When cubic Fe3CoN4 in P-43m, #215 is calculated with DFT-HSE06, the D(E) averaged from about 0.4 eV below to about 0.4 eV above EF is 0.247 states/eV per atom.
When a neutral missing hafnium atom (next to 12 Co, 1 Fe and 3 Hf) in rhombohedral Hf3FeCo8 in R3m, #160 (36-atom cell) is calculated with DFT-r2SCAN, the D(E) averaged from about 0.4 eV below to about 0.4 eV above EF is 0.876 states/eV per atom, the degree of spin polarisation around EF is -51.91 %, the M_tot per cell is 40.56 μB and the maximum site-projected spin moment is 3.205 μB.
When a lanthanum substitutional on calcium in monoclinic CaY2HfAs4 in P2/m, #10 (1 in 4) is calculated with mBEEF, the D(E) averaged from about 0.4 eV below to about 0.4 eV above EF is 0.132 states/eV per atom.
We ran DFT-r2SCAN on Y3Ir2Pd in C2/m and found that its D(E) averaged from about 0.4 eV below to about 0.4 eV above EF is 0.420 states/eV per atom.
When a neutral missing zinc atom (11-fold site) in hexagonal SrAu4Zn6 in P-6m2, #187 (33-atom cell) is calculated with DFT-r2SCAN, the D(E) averaged from about 0.4 eV below to about 0.4 eV above EF is 0.332 states/eV per atom.
When Ga substituting for Zn in La6CoZn2 in P-62m (1 in 6) is calculated with r²SCAN+SOC, the D(E) averaged from about 0.4 eV below to about 0.4 eV above EF is 1.144 states/eV per atom.
When orthorhombic ordered Hf0.5Ti0.5Te2 in Imma, #74 is calculated with DFT-HSE06, the D(E) averaged from about 0.4 eV below to about 0.4 eV above EF is 0.183 states/eV per atom.
We ran DFT-r2SCAN on a neutral missing calcium atom in tetragonal Ca2Pt4GaSn3 in P-4m2, #115 (30-atom cell) and found that its D(E) averaged from about 0.4 eV below to about 0.4 eV above EF is 0.489 states/eV per atom.
When a manganese substitutional on germanium in β-MoGe2 in I4/mmm, #139 (25% Mn) is calculated with WC, the D(E) averaged from about 0.4 eV below to about 0.4 eV above EF is 0.604 states/eV per atom, the degree of spin polarisation around EF is 42.17 %, the M_tot per cell is 3.023 μB and the maximum site-projected spin moment is 2.981 μB.
Experiment gives PuAs (Fm-3m) an ordered moment of 0.58 μB (for Pu). We ran DFT-HSE06 on cubic PuAs in Fm-3m, #225 and found that its D(E) averaged from about 0.4 eV below to about 0.4 eV above EF is 1.161 states/eV per atom, its degree of spin polarisation around EF is 97.87 % and its maximum site-projected spin moment is 4.792 μB.
When a neutral platinum self-interstitial in triclinic HfTa2Pt2S10 in P-1, #2 (30-atom cell) is calculated with r²SCAN+D3(BJ), the D(E) averaged from about 0.4 eV below to about 0.4 eV above EF is 0.297 states/eV per atom.
When Y3Sc3SiSe3S2 in P1 is calculated with DFT-PBEsol, the D(E) averaged from about 0.4 eV below to about 0.4 eV above EF is 0.417 states/eV per atom.
We ran DFT-r2SCAN on a neutral missing nitrogen atom (next to 3 Nb and 3 Ti) in hexagonal Ti2Nb3CN4 in P-6m2, #187 (40-atom cell) and found that its D(E) averaged from about 0.4 eV below to about 0.4 eV above EF is 0.419 states/eV per atom.
We ran DFT-HSE06 on a neutral Pt vacancy (4-fold site) in Ca2Pt3NiSi4 in P-4m2 (30-atom cell) and found that its D(E) averaged from about 0.4 eV below to about 0.4 eV above EF is 0.363 states/eV per atom.
When a neutral germanium antisite on the copper site in tetragonal TaCuGe2 in P4/nmm, #129 (32-atom cell) is calculated with rev-vdW-DF2, the D(E) averaged from about 0.4 eV below to about 0.4 eV above EF is 0.351 states/eV per atom.
When an antimony substitutional on tin in orthorhombic Ti5Ga2Sn in Fmmm, #69 (1 in 4) is calculated with DFT-HSE06, the D(E) averaged from about 0.4 eV below to about 0.4 eV above EF is 0.727 states/eV per atom.
We ran vdW-DF2 on Ga substituting for B in Pt3B in P2221 (1 in 8) and found that its D(E) averaged from about 0.4 eV below to about 0.4 eV above EF is 0.490 states/eV per atom.
When trigonal La3Pt9AlB2 in P-3m1, #164 is calculated with DFT-r2SCAN, the D(E) averaged from about 0.4 eV below to about 0.4 eV above EF is 0.311 states/eV per atom.
When orthorhombic Ca6Zn5Sn in Immm, #71 is calculated with DFT-r2SCAN, the D(E) averaged from about 0.4 eV below to about 0.4 eV above EF is 0.526 states/eV per atom.
We ran DFT-r2SCAN on a lead substitutional on molybdenum (next to 4 Nb and 4 Ta) in orthorhombic ordered Ta0.25Nb0.75Mo in Pmmm, #47 (1 in 16) and found that its D(E) averaged from about 0.4 eV below to about 0.4 eV above EF is 0.666 states/eV per atom.
When a neutral missing strontium atom in tetragonal Sr2RuRhGe2 in P-4m2, #115 (24-atom cell) is calculated with HISS, the D(E) averaged from about 0.4 eV below to about 0.4 eV above EF is 0.340 states/eV per atom.
We ran r²SCAN+D4 on a magnesium substitutional on zinc in tetragonal SrCa2Zn2 in P4/mbm, #127 (1 in 12) and found that its D(E) averaged from about 0.4 eV below to about 0.4 eV above EF is 0.733 states/eV per atom.
We ran DFT-PBEsol on a neutral Cu vacancy in theta-Al2Cu in I4/mcm (24-atom cell) and found that its D(E) averaged from about 0.4 eV below to about 0.4 eV above EF is 0.365 states/eV per atom.
When neutral oxygen at an interstitial site in orthorhombic CuGe2P3 in Imm2, #44 (30-atom cell) is calculated with DFT-HSE06, the D(E) averaged from about 0.4 eV below to about 0.4 eV above EF is 0.027 states/eV per atom.